formula & symmetry & theory & E$_{form}$ [eV per atom] \\
\hline
Rh2CdAu3Zn6 & I4mm & SOGGA & -0.25 \\
TiAl$_{2}$Si & Cmcm, #63 & SCAN+rVV10 & -0.31 \\